Calculated properties

| Crystal | Symmetry | Theory | Result |
|---|---|---|---|
| C22H17N | #5 | r2SCAN + SOC | VB spin splitting 0.00 meV; spin splitting ΔCB 0.00 meV |
| BaCoAtO6 | P312 | r2SCAN+U | number of 5p electrons per barium atom in filled states 5.9; occupied Ba 5p band center relative to the valence band maximum -10.33 eV; number of 3d electrons per cobalt atom in filled states 7.1; occupied Co 3d band center relative to the valence band maximum -1.99 eV; number of 6p electrons per astatine atom in filled states 1.6; occupied At 6p band center relative to the valence band maximum -5.71 eV |